Simulation summary

At the PBE0-D3(BJ) level, gaseous Mo(CO)5(SMe2) shows a shortest center-to-ligand Mo-C distance of 1.981 angstrom, an upper end of the range of central Mo to ligand C distances of 2.047 angstrom, a r(Mo-S) between the central atom and the ligand of 2.556 angstrom, an IAO charge on the central Mo of 0.17 e and a q_Bader(Mo), central atom of 1.28 e.
According to ωB97X-D3(BJ), gaseous MoCp(allyl)(CO)2⁻ (doublet, rearranged, anion of: (allyl)dicarbonyl(cyclopentadienyl)molybdenum) has a minimum Mo-C distance of 1.924 angstrom.
At the ωB97X-D3(BJ) level, gaseous Mo(PhEt)(CO)⁻ (doublet, anion of: carbonyl(ethylbenzene)molybdenum) shows a shortest distance from the central molybdenum atom to a ligand carbon atom of 1.966 angstrom, a largest Mo–C separation between centre and ligand of 2.272 angstrom and a C-Mo-PhEt angle of 141 degrees.
According to ωB97X-D3(BJ), gaseous MoCpF⁻ (doublet, anion of: (cyclopentadienyl)fluoromolybdenum) has a shortest distance from the central molybdenum atom to a ligand carbon atom of 2.180 angstrom, a largest Mo–C separation between centre and ligand of 2.332 angstrom, a Mo–F interatomic distance of 1.953 angstrom and a θ(Cp-Mo-F) of 174 degrees.
At the ωB97X-D3(BJ) level, gaseous MoCp2Br (name: bromobis(cyclopentadienyl)molybdenum) shows a shortest distance from the central molybdenum atom to a ligand carbon atom of 2.245 angstrom, a largest Mo–C separation between centre and ligand of 2.315 angstrom, a Mo–Br interatomic distance of 2.549 angstrom, an angle between the Mo–Br bond and the Mo–Cp centroid vector of 108 degrees and an angle between the Mo–Cp centroid vectors of 144 degrees.
At the ωB97X-D3(BJ) level, gaseous Mo(EtCp)2 (name: bis(ethylcyclopentadienyl)molybdenum) shows a shortest distance from the central molybdenum atom to a ligand carbon atom of 2.237 angstrom, a largest Mo–C separation between centre and ligand of 2.354 angstrom and a EtCp-Mo-EtCp angle of 176 degrees.
At the ωB97X-D3(BJ) level, gaseous Mo(allyl)(CO)⁺ (quintet, cation of: (allyl)(carbonyl)molybdenum) (remark: a ground state's spin is unsure) shows a shortest distance from the central molybdenum atom to a ligand carbon atom of 2.184 angstrom, a largest Mo–C separation between centre and ligand of 2.324 angstrom and a C-Mo-allyl angle of 129 degrees.
At the r²SCAN+rVV10 level, Mo(110) under a methylated silica monolayer that faces it with 4 methyl groups per Si8O12 cell (low-k dielectric model) (remark: an idealized interface) shows a minimum Mo-C distance of 3.14 angstrom, a minimum Mo-H distance of 2.54 angstrom, a minimum Mo-O distance of 5.04 angstrom, a minimum Mo-Si distance of 4.89 angstrom, a work function including the monolayer's own dipole of 3.75 eV and a Bader charge of the monolayer per cell of -0.16 e.
At the ωB97X-D3(BJ) level, gaseous MoCp2Br⁺ (singlet, cation of: bromobis(cyclopentadienyl)molybdenum) (remark: a ground state's spin is unsure) shows a shortest distance from the central molybdenum atom to a ligand carbon atom of 2.260 angstrom, a largest Mo–C separation between centre and ligand of 2.335 angstrom, a Mo–Br interatomic distance of 2.417 angstrom, an angle between the Mo–Br bond and the Mo–Cp centroid vector of 110 degrees and an angle between the Mo–Cp centroid vectors of 140 degrees.
At the ωB97X-D3(BJ) level, gaseous Mo(iPrCp)2H⁻ (singlet, anion of: hydridobis(isopropylcyclopentadienyl)molybdenum) shows a shortest distance from the central molybdenum atom to a ligand carbon atom of 2.218 angstrom, a largest Mo–C separation between centre and ligand of 2.296 angstrom, a center–ligand internuclear distance R(Mo–H) of 1.720 angstrom, a H-Mo-iPrCp angle of 102 degrees and an iPrCp-Mo-iPrCp angle of 156 degrees.